ωB97M-V/C-PCM//B3LYP-D4 run on the aqueous cleavage of the Si-O bond of SiF3-OSiH3 (a cluster model of SiO2) by F⁻, 4 further explicit waters, etchant at 1 mol/L, associative path (remark: this method missed its lab check) finished: ΔG for forming the first intermediate, an adduct, from the separate reactants at 25 °C = -31.5 kJ mol⁻¹, free energy of the second transition state (formation of the Si–O bond) relative to the isolated reactants at 25 °C = -17.9 kJ mol⁻¹, relative Gibbs energy of the adduct INT2 (25 °C, separated reactants as zero) = -34.9 kJ mol⁻¹, relative Gibbs energy of intermediate 3 (adduct, 25 °C, separated reactants = 0) = 3.8 kJ mol⁻¹, free energy of the adduct INT4 relative to the isolated reactants at 25 °C = -15.7 kJ mol⁻¹, ΔG(TS5, Si-O breaking) at 25 °C relative to separated reactants = -11.4 kJ mol⁻¹
ωB97M-V/SMD//B3LYP-D4 run on HF2⁻ attack on an In(OH)2(H2O)-AsH2 cluster representing InAs with In–As bond rupture in aqueous medium, with 3 extra explicit water molecules and 1 M etchant, route where the new group first attaches to the metal (remark: this method missed its lab check; includes the metal's uptake of water; the metal may hold too few waters) finished: ΔG for forming the first intermediate, with the bond unbroken and a new non-water ligand on the metal, from the separate reactants at 25 °C = -28.8 kJ mol⁻¹, ΔG(TS3, In–F formation) vs. separated reactants at 25 °C = 43.9 kJ mol⁻¹
DLPNO-CCSD(T)/CBS//B3LYP-D4 plus ωB97M-V/SMD solvation run on the aqueous cleavage of the Si-O bond of SiF3-OSiH3 (a cluster model of SiO2) by HF2⁻, no further explicit waters, etchant at 1 mol/L, associative path (remark: this method missed its lab check; with so few waters the separated reactants lie too high, so the etchant seems too reactive) finished: ΔG for forming the first intermediate, an adduct, from the separate reactants at 25 °C = -33.2 kJ mol⁻¹, relative Gibbs energy of TS2 (Si-F formation and H transfer, 25 °C, separated reactants = 0) = 37.2 kJ mol⁻¹, relative Gibbs energy of the adduct INT2 (25 °C, separated reactants as zero) = -43.9 kJ mol⁻¹, ΔG(TS3, Si–O cleavage) vs. separated reactants at 25 °C = -37.0 kJ mol⁻¹, relative Gibbs energy of the post-reaction complex (25 °C, separated reactants as zero) = -55.9 kJ mol⁻¹